Calculated properties

Ni₃Ag₂Cu₇ (P-4m2, no. 115) by PET-OMat-S (machine-learned potential) → minimum optical phonon frequency ω_min at the Γ point (imaginary modes negative) 78.69 cm-1